Computed values

crystal; case; method; remark; Gibbs energy of the third intermediate relative to the separated reactants (adduct, 25 °C) [kJ/mol]; Gibbs energy of the fourth intermediate relative to the separated reactants (adduct, 25 °C) [kJ/mol]; Gibbs energy of the product complex relative to the separated reactants (25 °C) [kJ/mol]
Si–O bond cleavage in the silicon oxynitride cluster model Si(OSiH3)2(NH2)-OSiH3 by HF in aqueous solution; 3 further explicit waters, etchant at 1 mol/L, associative path; ωB97M-V/C-PCM//B3LYP-D4; this method missed its lab check; 5.6; 6.2; -23.6